| Formula | Space group | System | Method | Result |
|---|---|---|---|---|
| TaMo3S7Te | P3m1 | P_S defect (site 1 of 7), on 1 of 28 sublattice sites | rVV10 | density of states within about 0.4 eV of the Fermi level 0.267 states/eV per atom |
| MnFeCo3Pd3 | C2/m | - | DFT (r2SCAN) | density of states within about 0.4 eV of the Fermi level 0.582 states/eV per atom; spin polarisation near the Fermi level -55.74 %; largest spin moment on one atom 3.954 μB |